DFT results

We ran RPBE//r²SCAN+rVV10 on the removal of one surface atom as SiCl4(g) on β-Si3N4(0001) with 6.0 OH and 6.0 NH per nm², after replacing 6.0 OH per nm² by Cl (1.50 nm² cell) (remark: not checked against measurements; an upper bound; the starting surface has a lower form) and found that its removal energy of the most easily removed site found, with surface species providing any ligands is 5.52 eV.
When Sc_Ga–H_i in gallium mononitride (GaN) (charge state -1, Cs symmetry) is calculated with RPBE at r²SCAN's lattice, the interatomic distance d_H–Ga from the defect H, averaged over 2 adjacent Ga atoms is 1.866 Å.
We ran rev-vdW-DF2 on COOH adsorbed on Mo(110) precovered with 10.7 O per nm² (1.12 nm² cell) (remark: this method missed its lab check on clean surfaces; the layer has a lower arrangement that the search missed) and found that its formation energy w.r.t. H2O(g) + CH4(g) + H2(g) is 0.66 eV and its change in adsorption energy relative to the clean surface (positive = weaker binding) is 0.10 eV.
When solid Zn4(C4H10NO)3(OMe)(Me)4 (C4H10NO has SMILES CCN([O-])CC) (molecular crystal, space group R3, 1 formula unit per primitive cell) is calculated with PBE0-D4//rev-vdW-DF2 (remark: the same calculation in rev-vdW-DF2 missed its lab check on differences between like compounds), the vibrationless sublimation energy Δ_subE at 0 K is 120.8 kJ mol⁻¹, the solid-to-gas enthalpy change at 298 K is 117.5 kJ mol⁻¹ and the van der Waals (D4) contribution to the static-lattice sublimation energy is 140.4 kJ mol⁻¹.
When one H2 molecule in SiO2 glass (deepest energy well in a single cell, centered 3.03 Å from the closest atom of the undisturbed matrix, with a closest contact of 2.74 Å between H and O) is calculated with PBE0-D3(BJ) on r²SCAN+rVV10 geometries (remark: not checked against measurements; a learned potential made the glass), the E_sol (vs. free gas, < 0 if bound) is -0.15 eV.
We ran ωB97M(2)//PBE0-D3(BJ) on the gas-phase reaction Si(CH3)3(N(C(CH3)(NCH(CH3)2))(CH(CH3)2)) → Si(CH3)3(N(C(CH3)(NH))(CH(CH3)2)) + CH3CHCH2 (remark: the same calculation in ωB97M-V missed its lab check on main-group barriers) and found that its activation enthalpy at 298 K (one step) is 277.9 kJ mol⁻¹.
We ran rev-vdW-DF2//r²SCAN+rVV10 on the reaction Ti* + SiF4(g) → [1 Si in Ti's place]* + TiF4(g) at a top Ti atom (originally bonded to 5 O) on clean rutile TiO2(110) surface (1.15 nm² supercell) (remark: not checked against measurements; sensitive to the slab's thickness) and found that its ΔE_rxn of the conversion is 0.79 eV.
When Ti(OMe)4 adsorbed on bare TiN(100) (undissociated, 0.86 molecules/nm²) is calculated with vdW-DF2, the min. d(Ti–N), adsorbate Ti to surface N is 1.92 Å.
We ran ωB97M-V//ωB97X-D3(BJ) on the silyl-transfer reaction Al(CH3)3 + SiH4 → Al(SiH3)(CH3)2 + CH4 in the gas phase and found that its Eckart κ(T) for the highest transition state at T = 100 °C is 4.6, its Eckart κ(T) for the highest transition state at T = 200 °C is 2.3, its Eckart κ(T) for the highest transition state at T = 300 °C is 1.7 and its Eckart κ(T) for the highest transition state at T = 400 °C is 1.5.
When B_Ga in gallium(III) antimonide (GaSb) is calculated with DD-RSH-CAM, the only stable charge state is 0.00 e.
We ran scalar-relativistic r²SCAN on the Re–Bi pair (neutral atoms, isolated) (collision: head-on, energy: CM frame, electronic state: lowest found) (remark: not checked against measurements) and found that its minimum interatomic separation R_min in a collision at 300 eV is 1.046 Å, its minimum interatomic separation R_min in a collision at 1000 eV is 0.793 Å and its minimum interatomic separation R_min in a collision at 3000 eV is 0.596 Å.
When oxygen vacancy in amorphous indium–zinc oxide (In:Zn atomic ratio 2:1) (structure 4, 168 atoms per cell, EF = EC, μ = ½E(O2)) is calculated with r2SCAN meta-GGA (remark: a learned potential made the glass; not checked against measurements), the ΔEf(min) + ΔEm(long-range) for charge state +2 is 2.24 eV.
We ran RPBE//rev-vdW-DF2 on the reaction CFO* → CF* + O* on Ir(211) (remark: not checked against measurements) and found that its ΔEr (each adsorbed species calculated separately) is 0.06 eV.
When cleavage of the Si–C bond in Si(OH)2F-CH3, a molecular model of low-k organosilicate glass, by aqueous HF (associative pathway, 3 additional explicit waters, etchant concentration 1 mol/L) is calculated with DLPNO-CCSD(T)/CBS//B3LYP-D4 plus ωB97M-V/SMD solvation (remark: this method missed its lab check), the relative Gibbs energy of the pre-reactive complex (25 °C, separated reactants as zero) is 25.5 kJ mol⁻¹, the Gibbs free energy difference ΔG at 25 °C of transition state 1 (Si-F formation accompanied by H transfer) with respect to the sum of the isolated reactants is 59.3 kJ mol⁻¹, the ΔG(separated reactants → intermediate adduct) at 25 °C is 47.8 kJ mol⁻¹, the free energy of the second transition state (Si–C bond breaking, 2 hydrogen transfers) with respect to the isolated reactants at 25 °C is 159.6 kJ mol⁻¹ and the Gibbs free energy of the product complex relative to the separated reactants at 25 °C is -94.8 kJ mol⁻¹.
We ran r2SCAN meta-GGA on an atom of sulfur in place of silicon at the coincidence boundary between Si-terminated (111) CoSi2 and Ta-terminated (0001) TaN of the WC structure type (1 solute per 0.86 nm², 7:12 surface unit cell match, twist angle 10.9°, TaN strain -2.2% and -2.2%) (remark: this method missed its lab check; an idealized interface, with no sites tried inside the TaN; the conductor would break within itself first) and found that its change in Griffith work of interfacial separation per solute atom (Rice-Wang, negative if embrittling), solute on the CoSi2 fracture surface is -0.97 eV and its solute-induced change in the work of separation per unit area, with the solute left on the CoSi2 fracture surface is -0.18 J m⁻².
When loss of a C atom from CH3C* to the Rh(211) surface, leaving CH3* + C* is calculated with optB88-vdW//rev-vdW-DF2 (remark: not checked against measurements), the ΔEr (each adsorbed species calculated separately) is 0.17 eV.